Calculated properties

otherwise H-covered Si(111), band of the Si-Si stretch of SiH bonded to two Cl and Si (mixed with the motion of the slab's own bonds; symmetric Si-Cl stretch of Cl bonded to Si; one mode per cell) at the reacting site after the step SiH2Cl2(g) → SiHCl2* + H* (at two neighbouring top atoms (bare Si and bare Si)), 1.2 nm² cell
functional: DFT-PBEsol
remark: the product may have lower forms; less sure, as it couples to atoms that were held
harmonic frequency: 419 cm^-1